Simulation summary

Within HSE06, orthorhombic Hf$_2$CoN [Cmcm] is found to have a formation energy of -0.79 eV per atom.

Within TM, monoclinic InGa$_2$AlP$_2$As$_2$ [Cm] is found to have a formation energy of -0.31 eV per atom.

Within PET-OMat-S (machine-learned potential), GaAlPSb [P3m1] is found to have a formation energy of -0.28 eV per atom.

monoclinic CdHg$_5$Se$_2$Te$_4$ [Cm] was studied in HSE06, where its formation energy equals -0.34 eV per atom.

LiInSn2O6 [R3] was studied in PBEsol, where its formation energy equals -1.74 eV per atom.

orthorhombic Pt$_2$Cu$_3$Ni$_3$ [Fmmm] was studied in PBEsol, where its formation energy equals -0.06 eV per atom.

Within PBEsol, trigonal CrNiSe$_2$ [P-31m] (remark: not the ground state) is found to have a formation energy of -0.27 eV per atom.

MoAg8 [I4/mmm] was studied in HSE06, where its formation energy equals 0.26 eV per atom.